First-principles data

DFT-r2SCAN run on Ti2Ir13Rh (P42/mcm), middle pair finished: density of states within about 0.4 eV of the Fermi energy = 0.710 states/eV per atom, defect pairing energy (negative when pairing is favourable) = 0.024 eV
DFT-HSE06 run on RuCu2O5 (C2/m), neutral point defect V(Cu) (5-fold site), periodic cell with 32 atoms finished: density of states within about 0.4 eV of the Fermi energy = 0.303 states/eV per atom
DFT-HSE06 run on Ti6Ta2Mo (P-3), neutral point defect Ti(Ta), periodic cell with 27 atoms finished: density of states within about 0.4 eV of the Fermi energy = 0.627 states/eV per atom
DFT (LDA) run on Sc5Si2Te (Fmmm) finished: density of states within about 0.4 eV of the Fermi energy = 1.249 states/eV per atom